Simulation summary

ωB97X-D3(BJ) run on gaseous ZrCl(NMe2)⁻, doublet, anion of: chloro(dimethylamido)zirconium finished: zero-point vibrational energy (ZPVE) = 2.218 eV
ωB97X-D3(BJ) run on gaseous SiHMe2, name: hydridodimethylsilicon finished: zero-point vibrational energy (ZPVE) = 2.211 eV
ωB97X-D3(BJ) run on gaseous Al(OH)3⁻, doublet, anion of: trihydroxoaluminium (remark: the ion is at best metastable) finished: zero-point vibrational energy (ZPVE) = 1.071 eV, lowest normal-mode frequency (harmonic) = 78 1/cm, highest harmonic vibrational frequency = 3919 1/cm
ωB97X-D3(BJ) run on gaseous Mg(NH2)(OiPr)⁻, doublet, anion of: amido(isopropoxo)magnesium finished: zero-point vibrational energy (ZPVE) = 3.277 eV
ωB97X-D3(BJ) run on gaseous Re(OH)⁻, sextet, anion of: hydroxorhenium finished: zero-point vibrational energy (ZPVE) = 0.302 eV
ωB97X-D3(BJ) run on gaseous AlMe2(NCO)⁺, doublet, cation of: (isocyanato)dimethylaluminium finished: zero-point vibrational energy (ZPVE) = 2.275 eV
ωB97X-D3(BJ) run on gaseous HfCl(OMe)⁻, doublet, anion of: chloro(methoxo)hafnium finished: zero-point vibrational energy (ZPVE) = 1.133 eV, lowest normal-mode frequency (harmonic) = 34 1/cm, highest harmonic vibrational frequency = 3025 1/cm
ωB97X-D3(BJ) run on gaseous Ni(CO)(CNMe), name: carbonyl(methyl isocyanide)nickel finished: zero-point vibrational energy (ZPVE) = 1.502 eV
ωB97X-D3(BJ) run on gaseous TiCl3Br⁻, doublet, anion of: bromotrichlorotitanium finished: zero-point vibrational energy (ZPVE) = 0.119 eV, lowest normal-mode frequency (harmonic) = 40 1/cm, highest harmonic vibrational frequency = 431 1/cm
ωB97X-D3(BJ) run on gaseous ReMe3⁻, quartet, anion of: trimethylrhenium finished: zero-point vibrational energy (ZPVE) = 2.790 eV
ωB97X-D3(BJ) run on gaseous SnOCl⁺, singlet, rearranged, cation of: chlorooxotin finished: zero-point vibrational energy (ZPVE) = 0.096 eV
ωB97X-D3(BJ) run on gaseous InMe3(C2H4)⁺, doublet, cation of: (ethylene)trimethylindium finished: zero-point vibrational energy (ZPVE) = 4.308 eV